First-principles data

At the r2SCAN+rVV10 level, the reaction OH(surface) + 1/2 F2(g) → F(surface) + 1/2 O2(g) + 1/2 H2(g) on α-quartz SiO2(0001) with 9.7 geminal silanols per nm², after replacing 0.7 OH per nm² by F (1.44 nm² cell) (remark: not checked against measurements) shows a mean differential reaction energy over the range from zero to this coverage of -0.44 eV.
At the r2SCAN+rVV10 level, the reaction 1/2 F2(g) → F(surface) on initially bare Cu(111), after adsorbing 27.3 F per nm² (0.66 nm² cell) (remark: this method missed its lab check; a rebuilt layer, which a real surface needn't reach) shows a mean differential reaction energy over the range from zero to this coverage of -2.83 eV and a mean ΔE_rxn from 18.2 nm⁻² up to this coverage of -2.72 eV.
According to rev-vdW-DF2//r2SCAN+rVV10, the reaction O(g) → O(surface) on monolayer MoS2 + 2.9 O/nm² adsorbed (1.40 nm² slab cell) (remark: not checked against measurements; this coverage is unstable against its neighbours, or a lower structure was missed) has a mean differential reaction energy over the range from zero to this coverage of -3.60 eV.
At the RPBE//r2SCAN+rVV10 level, the reaction H2S(g) → S(surface) + H2(g) on clean Ru(0001) surface after uptake of 11.9 S atoms/nm² (0.76 nm² slab cell) (remark: r2SCAN+rVV10 missed its lab check; a rebuilt layer, which a real surface needn't reach) shows a mean differential reaction energy over the range from zero to this coverage of -0.98 eV.
According to HSE06//r2SCAN+rVV10, the reaction O(surface) + 2 HF(g) → 2 F(surface) + H2O(g) on pristine rutile TiO2(110) after substitution of 2 F for each of 3.5 O/nm² (1.15 nm² slab cell) (remark: not checked against measurements; sensitive to the slab's thickness) has a mean differential reaction energy over the range from zero to this coverage of -1.48 eV and a mean ΔE_rxn from 2.6 nm⁻² up to this coverage of -1.16 eV.
At the RPBE//r2SCAN+rVV10 level, the reaction 1/2 N2(g) → N(surface) on clean NiAl(110) surface after uptake of 1.1 N atoms/nm² (0.92 nm² slab cell) (remark: r2SCAN+rVV10 missed its lab check) shows a mean differential reaction energy over the range from zero to this coverage of 0.20 eV.
At the RPBE//r2SCAN+rVV10 level, the reaction H2S(g) → S(surface) + H2(g) on clean Al(111) surface after uptake of 1.2 S atoms/nm² (0.83 nm² slab cell) (remark: r2SCAN+rVV10 missed its lab check) shows a mean differential reaction energy over the range from zero to this coverage of -1.44 eV.
According to r2SCAN+rVV10, the reaction NH2(surface) + 1/2 Br2(g) → Br(surface) + 1/2 N2(g) + H2(g) on restructured amorphous Si3N4 surface bearing NH2 and NH following exchange of 1.7 NH2 per nm² for bromine (1.16 nm² slab cell) (remark: not checked against measurements; its edge-sharing tetrahedra may be unusually reactive; one patch of a glass that a learned potential made) has a mean differential reaction energy over the range from zero to this coverage of 0.02 eV.
According to r2SCAN+rVV10, the reaction OH(surface) + HCl(g) → Cl(surface) + H2O(g) on hydroxylated rutile SnO2(110), with 4.7 terminal OH and 4.7 bridging OH per nm², after replacing 0.8 OH per nm² by Cl (1.29 nm² cell) (remark: not checked against measurements; sensitive to the slab's thickness) has a mean differential reaction energy over the range from zero to this coverage of -0.38 eV.
According to rev-vdW-DF2//r2SCAN+rVV10, the reaction NH3(g) → N(surface) + 3/2 H2(g) on clean Ni(100) surface after uptake of 12.5 N atoms/nm² (0.96 nm² slab cell) (remark: r2SCAN+rVV10 missed its lab check; a lower structure may exist; a rebuilt layer, which a real surface needn't reach; its electronic state is in doubt; the slab may be too thin) has a mean differential reaction energy over the range from zero to this coverage of 0.32 eV.
At the rev-vdW-DF2//r2SCAN+rVV10 level, the reaction O(surface) + 2 HF(g) → 2 F(surface) + H2O(g) on rearranged form of fluorinated wurtzite ZnO(10-10), with F, after replacing 4.5 O per nm² by 2 F each (1.34 nm² cell) (remark: not checked against measurements; a rebuilt layer, which a real surface needn't reach) shows a mean differential reaction energy over the range from zero to this coverage of -1.07 eV and a mean ΔE_rxn from 3.0 nm⁻² up to this coverage of -0.85 eV.
According to HSE06//r2SCAN+rVV10, the reaction 1/2 H2(g) → H(surface) on clean InP(110) surface after uptake of 1.4 H atoms/nm² (1.47 nm² slab cell) (remark: r2SCAN+rVV10 missed its lab check on metals) has a mean differential reaction energy over the range from zero to this coverage of -0.15 eV.
According to r2SCAN+rVV10, the reaction HBr(g) → HBr(surface, split or whole) on rearranged, otherwise clean β-Ga2O3(010) slab with HBr adsorbed at an areal density of 5.1 nm⁻² (1.37 nm² slab cell) (remark: not checked against measurements; a rebuilt layer, which a real surface needn't reach) has a mean differential reaction energy over the range from zero to this coverage of -2.37 eV and a mean ΔE_rxn from 2.9 nm⁻² up to this coverage of -2.09 eV.
At the rev-vdW-DF2//r2SCAN+rVV10 level, the reaction HCl(g) → HCl(surface, split or whole) on surface-hydroxylated hexagonal La2O3(0001) with a rearranged, OH-bearing structure, after adsorption of 3.3 × 10¹⁴ HCl molecules/cm² (1.20 nm² slab cell) (remark: not checked against measurements; a rebuilt layer, which a real surface needn't reach) shows a mean differential reaction energy over the range from zero to this coverage of -1.97 eV and a mean ΔE_rxn from 1.7 nm⁻² up to this coverage of -1.82 eV.
At the HSE06//r2SCAN+rVV10 level, the reaction OH(surface) + 1/2 Cl2(g) → Cl(surface) + 1/2 O2(g) + 1/2 H2(g) on silicon (100)-(2×1) whose dimers each hold one OH and one hydrogen, all OH on the same side of the row, after 3.4 OH per nm² are replaced by chlorine (1.18 nm² slab cell) (remark: r2SCAN+rVV10 missed its lab check on metals) shows a mean differential reaction energy over the range from zero to this coverage of 1.45 eV.
At the r2SCAN+rVV10 level, the reaction F(g) → F(surface) on initially bare Ir(111), after adsorbing 5.2 F per nm² (0.76 nm² cell) (remark: this method missed its lab check) shows a mean differential reaction energy over the range from zero to this coverage of -3.50 eV.
According to HSE06//r2SCAN+rVV10, the reaction O(surface) + 2 HCl(g) → 2 Cl(surface) + H2O(g) on Cl-substituted bixbyite Y2O3(111) (initially bare, 0.5 O nm⁻² replaced, 2 Cl for each) (1.94 nm² slab cell) (remark: not checked against measurements) has a mean differential reaction energy over the range from zero to this coverage of -3.64 eV.
At the RPBE//r2SCAN+rVV10 level, the reaction 1/2 H2(g) → H(surface) on H adsorbed on clean diamond C(100)-2×1 with unbuckled dimers, 23.7 atoms/nm² (1.01 nm² slab cell) (remark: r2SCAN+rVV10 missed its lab check on metals; a rebuilt layer, which a real surface needn't reach; r2SCAN+rVV10's magnetism here may be an artefact) shows a mean differential reaction energy over the range from zero to this coverage of -1.15 eV and a mean ΔE_rxn from 19.8 nm⁻² up to this coverage of -0.11 eV.
According to RPBE//r2SCAN+rVV10, the reaction 1/2 Br2(g) → Br(surface) on initially bare RuAl(110), after adsorbing 4.0 Br per nm² (1.00 nm² cell) (remark: r2SCAN+rVV10 missed its lab check; r2SCAN+rVV10's magnetism here may be an artefact) has a mean differential reaction energy over the range from zero to this coverage of -1.67 eV and a mean ΔE_rxn from 1.0 nm⁻² up to this coverage of -1.65 eV.
According to (RPA+rSE)@PBEsol//r2SCAN+rVV10, the reaction 1/2 F2(g) → F(surface) on initially bare Si0.5Ge0.5(100), with buckled dimers (p(2×2)), after adsorbing 3.3 F per nm² (1.23 nm² slab cell) (remark: r2SCAN+rVV10 missed its lab check on metals; one random arrangement of the alloy) has a mean differential reaction energy over the range from zero to this coverage of -4.62 eV.
According to r2SCAN+rVV10, the reaction HCl(g) → Cl(surface) + 1/2 H2(g) on initially bare AlN(10-10), after adsorbing 13.0 Cl per nm² (0.93 nm² cell) (remark: not checked against measurements; a rebuilt layer, which a real surface needn't reach) has a mean differential reaction energy over the range from zero to this coverage of -0.34 eV.
According to HSE06//r2SCAN+rVV10, the reaction O(surface) + 2 HCl(g) → 2 Cl(surface) + H2O(g) on initially bare HfO2(-111) (monoclinic phase), 0.8 O/nm² exchanged, 2 Cl in for every O out (1.31 nm² slab cell) (remark: not checked against measurements) has a mean differential reaction energy over the range from zero to this coverage of -2.03 eV.
According to RPBE//r2SCAN+rVV10, the reaction O(surface) + Br2(g) → 2 Br(surface) + 1/2 O2(g) on formerly bare MgO(100) after exchanging 5.7 O per nm² for Br at 2 Br per O (1.41 nm² slab cell) (remark: not checked against measurements; a rebuilt layer, which a real surface needn't reach) has a mean differential reaction energy over the range from zero to this coverage of 1.01 eV.
At the rev-vdW-DF2//r2SCAN+rVV10 level, the reaction HBr(g) → Br(surface) + 1/2 H2(g) on originally adsorbate-free Ge(100) with buckled dimer rows in p(2×2) order, with 7.8 Br nm⁻² added by adsorption (1.28 nm² slab cell) (remark: r2SCAN+rVV10 missed its lab check on metals; a rebuilt layer, which a real surface needn't reach) shows a mean differential reaction energy over the range from zero to this coverage of -1.04 eV.
At the r2SCAN+rVV10 level, the reaction 1/2 Cl2(g) → Cl(surface) on initially bare Mo(110), after adsorbing 1.2 Cl per nm² (0.84 nm² cell) (remark: this method missed its lab check) shows a mean differential reaction energy over the range from zero to this coverage of -3.27 eV.
At the r2SCAN+rVV10 level, the reaction H(surface) + HF(g) → F(surface) + H2(g) on 4H-SiC(0001), with one H on each top Si atom, after replacing 3.1 H per nm² by F (0.98 nm² slab cell) (remark: this method missed its lab check on metals; on the hexagonally stacked one of this polytype's two terraces) shows a mean differential reaction energy over the range from zero to this coverage of -1.40 eV and a mean ΔE_rxn from 1.0 nm⁻² up to this coverage of -1.39 eV.
At the RPBE//r2SCAN+rVV10 level, the reaction HCl(g) → HCl(surface, split or whole) on initially bare amorphous Al2O3 surface at an adsorbed HCl coverage of 5.4 nm⁻² (1.11 nm² slab cell) (remark: not checked against measurements; a rebuilt layer, which a real surface needn't reach; one patch of a glass that a learned potential made) shows a mean differential reaction energy over the range from zero to this coverage of -0.97 eV and a mean ΔE_rxn from 2.7 nm⁻² up to this coverage of -0.47 eV.
At the r2SCAN+rVV10 level, the reaction 1/2 Cl2(g) → Cl(surface) on initially bare Pt(111), after adsorbing 5.0 Cl per nm² (0.80 nm² cell) (remark: this method missed its lab check; r2SCAN+rVV10's magnetism here may be an artefact) shows a mean differential reaction energy over the range from zero to this coverage of -1.59 eV and a mean ΔE_rxn from 3.7 nm⁻² up to this coverage of -1.53 eV.
At the RPBE//r2SCAN+rVV10 level, the reaction HF(g) → HF(surface, split or whole) on initially bare bixbyite In2O3(111), after adsorbing 0.6 HF per nm² (1.78 nm² cell) (remark: not checked against measurements) shows a mean differential reaction energy over the range from zero to this coverage of -1.50 eV.